[anisotropic Eliashberg theory in r2SCAN] B2La3N3Ni2 [#139]: Tc (anisotropic Eliashberg, r2SCAN, any SOC correction included) = 1.8 K